r2SCAN run on Mg2SiTe4 [I-42m] (remark: without LO-TO splitting) finished: highest phonon wavenumber at q = 0 (without LO–TO splitting) = 365 cm^-1
MACE-MPA-0 (machine-learned potential) run on zinc cyanamide (ZnCN₂) [I-42d, #122] (remark: without LO-TO splitting) finished: highest phonon wavenumber at q = 0 (without LO–TO splitting) = 2106 cm^-1
PBEsol run on Sc3RhGa2 [P4/mmm] (remark: without LO-TO splitting) finished: highest phonon wavenumber at q = 0 (without LO–TO splitting) = 277 cm^-1
r2SCAN run on Mg1 S6 Se2 Zn7 [P3m1, #156] (remark: without LO-TO splitting) finished: highest phonon wavenumber at q = 0 (without LO–TO splitting) = 401 cm^-1